Computed values

## Cu5SbTe2 [I4/mmm]
LDA results
lowest optical phonon at the zone centre (negative if imaginary): 49.12 cm⁻¹

## AgGeSiP3 [Cm]
GGA-PBEsol results
lowest optical phonon at the zone centre (negative if imaginary): 36.80 cm⁻¹
mean lattice thermal conductivity at 300 K: 9.389 W/(m K)
mean lattice thermal conductivity at 300 K with a single isotope of each element: 9.568 W/(m K)

## MgBeZn2Te4 [R3m], -0.8% biaxial strain in the (10-10) plane
GGA-PBEsol results
lowest optical phonon at the zone centre (negative if imaginary): 30.52 cm⁻¹

## Au2Se [P-3m1]
HSE06 results
lowest optical phonon at the zone centre (negative if imaginary): 78.27 cm⁻¹

## CsNaMoCl6 [P312]
GGA-PBEsol results
lowest optical phonon at the zone centre (negative if imaginary): 10.73 cm⁻¹

## RhCu2Al [P4mm]
PET-OMat-S (machine-learned potential) results
lowest optical phonon at the zone centre (negative if imaginary): 143.1 cm⁻¹

## Nb4Ni [Fmmm], at 12 GPa
HSE06 results
lowest optical phonon at the zone centre (negative if imaginary): 76.32 cm⁻¹

## Ti2N [P-3m1], [11-20]–[1-100] shear strain: +3.6%
GGA-PBEsol results
lowest optical phonon at the zone centre (negative if imaginary): 191.2 cm⁻¹

## Pt2InSn [P4/mmm]
LDA results
lowest optical phonon at the zone centre (negative if imaginary): 23.86 cm⁻¹

## Cu2HgTiSSe3 [Cm]
SevenNet-l3i5+D3(BJ) (machine-learned potential) results
lowest optical phonon at the zone centre (negative if imaginary): 28.14 cm⁻¹

## Mg7In [Fm-3m]
LDA results
lowest optical phonon at the zone centre (negative if imaginary): 92.06 cm⁻¹

## MoCo2 [Immm], +3% biaxial strain in the (001) plane
PET-OMat-S (machine-learned potential) results
lowest optical phonon at the zone centre (negative if imaginary): 110.5 cm⁻¹

## Hf2SnSSe5 [P3m1], +2.4% uniaxial strain along [11-20], other dimensions held
PET-OMAD-S+D3(BJ) (machine-learned potential) results
lowest optical phonon at the zone centre (negative if imaginary): 23.59 cm⁻¹

## Heusler Co2FeIn [Fm-3m]
HSE06 results
lowest optical phonon at the zone centre (negative if imaginary): 178.8 cm⁻¹

## IrRhZnSi [F-43m]
GGA-PBEsol results
lowest optical phonon at the zone centre (negative if imaginary): 162.5 cm⁻¹
electron-phonon coupling constant λ: 0.414
electrons' mean free path at 300 K: 14.79 nm

## SiO2 [C2], -2.4% (010) biaxial strain
r²SCAN results
lowest optical phonon at the zone centre (negative if imaginary): 40.14 cm⁻¹

## L12 NbRu3 [Pm-3m], -2.4% (111) biaxial strain
HSE06 results
lowest optical phonon at the zone centre (negative if imaginary): 138.2 cm⁻¹

## LaZrCo2Si2 [P-3m1]
GGA-PBEsol results
lowest optical phonon at the zone centre (negative if imaginary): 91.11 cm⁻¹

## Sc4Se3STe2 [C2], +2% (010) biaxial strain
GGA-PBEsol results
lowest optical phonon at the zone centre (negative if imaginary): 29.69 cm⁻¹

## Ta2V3Re [R-3m]
PET-OMat-S (machine-learned potential) results
lowest optical phonon at the zone centre (negative if imaginary): 138.0 cm⁻¹

## Cs2NaRhI4Br2 [C2/m], constrained to the Rb2NaRhI4Br2 lattice
r²SCAN results
lowest optical phonon at the zone centre (negative if imaginary): 24.31 cm⁻¹
mean electronic relative permittivity: 3.829
long-wavelength refractive index (mean over directions): 1.957

## Ir7Rh [Fm-3m]
GFN1-xTB (tight binding) results
lowest optical phonon at the zone centre (negative if imaginary): 88.60 cm⁻¹

## Fe2RuGa3 [P4/mmm]
SevenNet-l3i5 (machine-learned potential) results
lowest optical phonon at the zone centre (negative if imaginary): 74.27 cm⁻¹

## CdZn4SSe4 [R3m]
r²SCAN results
lowest optical phonon at the zone centre (negative if imaginary): 30.79 cm⁻¹
mean lattice thermal conductivity at 300 K: 6.383 W/(m K)
lattice thermal conductivity across the c axis at 300 K: 7.294 W/(m K)
mean lattice thermal conductivity at 300 K with a single isotope of each element: 6.575 W/(m K)